Simulation summary

formula  symmetry  case  observed  functional  result
trigonal Bi2AuAgBa2  P-3m1  superlattice with a 2 + 2 repeat  -  GGA-PBE  G_Hill 21.12 GPa; Young's modulus E in the Hill approximation 53.01 GPa; Hill-averaged Poisson ratio 0.255; isotropic aggregate VP 2.813 km/s; polycrystalline transverse sound velocity 1.614 km/s; θD^el 164.7 K
hexagonal VNbTa4N6  P-6  superlattice with a 1 + 1 repeat  -  SevenNet-0 (machine-learned potential)  G_Hill 68.85 GPa; Young's modulus E in the Hill approximation 191.2 GPa; elastic constant C11 338.2 GPa; elastic constant C12 254.1 GPa; elastic constant C13 228.8 GPa; elastic constant C33 513.8 GPa
orthorhombic ordered TaAs0.5P0.5  Imm2  -  -  MACE-MPA-0 (machine-learned potential)  G_Hill 122.0 GPa; Young's modulus E in the Hill approximation 304.5 GPa; maximum phonon frequency at Γ (simulation cell) 339.6 cm⁻¹
trigonal Al2B2N2AsP  P3m1  superlattice with a 1 + 1 repeat  -  MACE-MPA-0 (machine-learned potential)  G_Hill 72.41 GPa; Young's modulus E in the Hill approximation 183.0 GPa; elastic constant C11 232.3 GPa; elastic constant C12 86.71 GPa; elastic constant C13 61.99 GPa; elastic constant C33 273.9 GPa
tetragonal SnZnCu2Se2S2  P-4  superlattice with a 2 + 2 repeat  -  PET-MAD-S 1.6 (machine-learned potential)  G_Hill 26.81 GPa; Young's modulus E in the Hill approximation 70.75 GPa
In2AlGaO6  P-3m1  2 + 2 superlattice  -  MACE-MPA-0+D3(BJ) (machine-learned potential)  G_Hill 78.72 GPa; Young's modulus E in the Hill approximation 205.4 GPa; Hill-averaged Poisson ratio 0.305; isotropic aggregate VP 6.758 km/s; polycrystalline transverse sound velocity 3.581 km/s; θD^el 529.1 K
tetragonal Cu2AgNi  P4/mmm  -  -  SevenNet-0 (machine-learned potential)  G_Hill 33.53 GPa; Young's modulus E in the Hill approximation 92.95 GPa; elastic constant C11 176.7 GPa; elastic constant C12 122.0 GPa; elastic constant C13 122.0 GPa; elastic constant C33 147.8 GPa
PdAuCu2Sn4  Pmm2  2 + 2 superlattice  -  PET-MAD-S 1.6 (machine-learned potential)  G_Hill 24.61 GPa; Young's modulus E in the Hill approximation 67.34 GPa
orthorhombic NiCuPt4Fe2  Pmma  superlattice with a 2 + 2 repeat  -  EAM (force field)  G_Hill 55.12 GPa; Young's modulus E in the Hill approximation 151.9 GPa; Hill-averaged Poisson ratio 0.378; isotropic aggregate VP 4.130 km/s; polycrystalline transverse sound velocity 1.829 km/s; θD^el 262.9 K
orthorhombic Ga2Al2Ba  Fmmm  superlattice with a 3 + 3 repeat  -  PET-OMAD-S (machine-learned potential)  G_Hill 25.34 GPa; Young's modulus E in the Hill approximation 64.91 GPa; Hill-averaged Poisson ratio 0.281; isotropic aggregate VP 4.117 km/s; polycrystalline transverse sound velocity 2.273 km/s; θD^el 267.5 K
wurtzite AlAs  P63mc  -  AlAs (F-43m): shear modulus 44 GPa, Young's modulus 116 GPa  rev-vdW-DF2  G_Hill 38.96 GPa; Young's modulus E in the Hill approximation 98.02 GPa; elastic constant C11 125.0 GPa; elastic constant C12 45.51 GPa; elastic constant C13 30.65 GPa; elastic constant C33 144.1 GPa
3C-gallium phosphide  -  -  shear modulus 56 GPa (polycrystal, 298 K), Young's modulus 140 GPa, C11 141.2 GPa (single crystal, 300 K), C12 62.03 GPa (zinc blende, 300 K), C44 70.5 GPa (cubic, single crystal), Poisson's ratio 0.305 (298 K)  GGA-PBE  G_Hill 51.19 GPa; Young's modulus E in the Hill approximation 125.6 GPa; elastic constant C11 125.0 GPa; elastic constant C12 52.34 GPa; elastic constant C44 64.41 GPa; Hill-averaged Poisson ratio 0.227